Crystal, Space group, Functional, Result
triclinic Cs2CuSe2O8, P-1, DFT-HSE06, theoretical Eg 4.17 eV
tetragonal Co5Si, P4/mmm, DFT-r2SCAN, absorptive part of the interband relative permittivity at 3 eV 15; absorptive part of the interband relative permittivity at 5 eV 5.2
cubic NiFr2H6, Fm-3m, DFT-r2SCAN, enthalpy of formation -0.23 eV per atom
VFe5Al2, I4/mmm, DFT-r2SCAN, enthalpy of formation -0.13 eV per atom
trigonal WVRbO6, P312, r2SCAN shifted to the HSE06 gap, real part of the refractive index at 589 nm with the electric field perpendicular to c 2.28; index of refraction for c-polarized light (589 nm) 2.04
TaMn, Pm-3m, DFT-r2SCAN, plasma frequency 4.57 eV; square root of the mean-square Fermi velocity 7.28 ×10⁵ m/s; ρ0λ product 17.1 ×10⁻¹⁶ Ω m²
BiP, C2/m, r2SCAN+rVV10, n(Bi 6s) per atom summed over filled states 1.9; occupied Bi 6s band centre relative to EF -10.93 eV; n(Bi 6p) per atom summed over filled states 3.0; occupied Bi 6p band centre relative to EF -2.96 eV; n(P 3p) per atom summed over filled states 3.4; occupied P 3p band centre relative to EF -4.47 eV
monoclinic RuTa2P6O21, P21/c, DFT-r2SCAN, average Bader charge of Ru 1.40 e; average Bader charge of Ta 3.16 e; average Bader charge of P 3.91 e; average Bader charge of O -1.48 e